Computed values

Calculations on a loss peak (mostly the O-H stretch of hydrogen-bonded OH bonded to Si) in the infrared difference spectrum (after less before, reacting groups only, field normal to the surface, 20 cm-1 line width) of the step O-H* + O-Ru(EtCp)* → (O)2Ru* + EtCpH (earlier: Ru(EtCp)(dmpd) binds at O-H and loses dmpd as Hdmpd; dmpd = 2,4-dimethylpentadienyl) on SiO2 (amorphous, surface OH: 4.1 nm⁻²) (1.5 nm² cell) with r2SCAN+rVV10 (remark: not checked against measurements; one small patch, and a learned potential made the glass; the product may have lower forms) yield an equivalent single-line IR intensity of the bleach (peak-height basis, per cell) of 16 km/mol.